Calculations on a vacancy of La in hexagonal La2O3 (space group P-3m1) (charge -2, spin 1/2, about Cs symmetry) with DD-PBE0 on HSE06 geometries (remark: this charge is never the stable one; the state is in doubt) yield an integrated spin density summed over all La sites of -0.01 electrons and an integrated spin density summed over all O sites of 1.01 electrons.
With PBEsol on HSE06 geometries, we obtain for a lanthanum-on-zirconium substitution (La_Zr) in monoclinic ZrO2 (space group P2_1/c) (defect charge +2, electron spin 3/2, point symmetry ~C1) (remark: a lower, rearranged state exists) an integrated spin density summed over all La sites of 0.05 electrons, an integrated spin density summed over all O sites of 3.05 electrons and an integrated spin density summed over all Zr sites of -0.10 electrons.